DFT-r2SCAN run on NbMoAs2S4 (P2/m) finished: formation energy per atom = -0.78 eV per atom
r2SCAN+rVV10 run on Cs2YbI4(001) surface (I4/mmm) finished: surface energy γ = 0.12 J/m^2
DFT-r2SCAN run on Cu3PO4 (C2/c) finished: ρ = 5.17 g/cm³, E_hull (compound itself excluded from the hull) = 93 meV atom⁻¹, cohesive energy (E_coh) = 4.56 eV per atom
DFT-PBE run on LaRhAs(110) surface (I41md) finished: E_vac − E_F = 3.59 eV
DFT-r2SCAN run on Y2RhPt (Fm-3m) finished: ρ = 9.63 g/cm³, cohesive energy (E_coh) = 5.91 eV per atom, total density of states (TDOS) at E_F = 0.43 per eV per atom
DFT-r2SCAN run on LaRhGe2 (Cmcm) finished: ρ = 7.77 g/cm³, E_hull (compound itself excluded from the hull) = -13 meV atom⁻¹, cohesive energy (E_coh) = 5.21 eV per atom, total density of states (TDOS) at E_F = 0.44 per eV per atom
r2SCAN+rVV10 run on ZnBeO2 (Pna21) finished: DOS effective mass of electrons m_de = 0.39 m₀, m*_e along the lightest axis = 0.37 m₀, m*_e along the heaviest axis = 0.43 m₀, energy separation to the next conduction band at the CBM = 3.65 eV, hole density-of-states effective mass = 3.00 m₀, lowest hole effective mass in any crystal direction = 1.42 m₀
r2SCAN+rVV10 run on BaGeTeO6 (P312) finished: ρ = 5.51 g/cm³, E_hull (compound itself excluded from the hull) = -51 meV atom⁻¹, cohesive energy (E_coh) = 4.90 eV per atom